First-principles data

Crystal & Space group & Theory & Result \\
\hline
Ti3AlH & Pm-3m & DFT-r2SCAN & crystal density 4.24 g/cm^3; energy above the convex hull of competing phases -20 meV/atom; E_coh per atom 4.40 eV per atom; total DOS at the Fermi energy 0.80 per eV per atom \\
ilmenite-type manganese metastannate & R-3 & r2SCAN+U+rVV10 & formation enthalpy -2.0 eV per atom \\